Computed values

We ran HSE06 on SnP2O7 [P212121] and found that its formation energy is -2.12 eV/atom.
We ran HSE06 on Li₂AuPO₄ [Pmn2₁, #31] and found that its formation energy is -1.87 eV/atom.